When germanium as a solute on the (110) face of cubic Mo (Im-3m, No. 229) ((5 4 -1) vicinal without reconstruction, 11.5 Å wide terraces separated by steps running along [1-11], Ge–Ge spacing 8.1 Å parallel to the steps) is calculated with r2SCAN+rVV10 on rescaled PBEsol geometries (remark: this method missed its lab check), the terrace-to-step segregation energy (lowest-energy site on each, positive for enrichment at steps) is 0.36 eV, the step energy change Δβ per unit length (Ge moved from terrace to step) is -44 meV/Å, the log₁₀(θ_step/θ_terrace) for the most favorable step and terrace sites in the dilute Boltzmann limit at 25 °C is 6.0, the log₁₀(θ_step/θ_terrace) for the most favorable step and terrace sites in the dilute Boltzmann limit at 200 °C is 3.8 and the log₁₀(θ_step/θ_terrace) for the most favorable step and terrace sites in the dilute Boltzmann limit at 400 °C is 2.7. When adsorbed atomic Cl on the (111) surface of Rh (Fm-3m) (unreconstructed, with the B step (close-packed, with a triangular microfacet), on the vicinal (332) surface with terraces 12.3 Å wide, one Cl per 8.0 Å of step) is calculated with RPBE on rescaled PBEsol geometries (remark: the same calculation in r2SCAN+rVV10 missed its lab check), the terrace-to-step segregation energy (lowest-energy site on each, positive for enrichment at steps) is 0.31 eV, the step energy change Δβ per unit length (Cl moved from terrace to step) is -38 meV/Å, the log₁₀(θ_step/θ_terrace) for the most favorable step and terrace sites in the dilute Boltzmann limit at 25 °C is 5.2, the log₁₀(θ_step/θ_terrace) for the most favorable step and terrace sites in the dilute Boltzmann limit at 200 °C is 3.3 and the log₁₀(θ_step/θ_terrace) for the most favorable step and terrace sites in the dilute Boltzmann limit at 400 °C is 2.3. We ran r2SCAN+rVV10 on rescaled PBEsol geometries on magnesium as a solute on the (111) face of cubic Cu (Fm-3m, No. 225) (unreconstructed stepped (332) slab, type-B close-packed step edge with a triangular microfacet, terraces 11.7 Å across, 7.6 Å of step per Mg atom) (remark: this method missed its lab check) and found that its terrace-to-step segregation energy (lowest-energy site on each, positive for enrichment at steps) is 0.24 eV, its step energy change Δβ per unit length (Mg moved from terrace to step) is -32 meV/Å, its log₁₀(θ_step/θ_terrace) for the most favorable step and terrace sites in the dilute Boltzmann limit at 25 °C is 4.0, its log₁₀(θ_step/θ_terrace) for the most favorable step and terrace sites in the dilute Boltzmann limit at 200 °C is 2.5 and its log₁₀(θ_step/θ_terrace) for the most favorable step and terrace sites in the dilute Boltzmann limit at 400 °C is 1.8.